DFT results

| Crystal | Symmetry | System | Method | Remark | Mean electron effective mass [m_e] |
|---|---|---|---|---|---|
| InAl2PAs2 | I-4m2 | at 0.5 GPa | GLLB-SC | doubtful | 0.16 |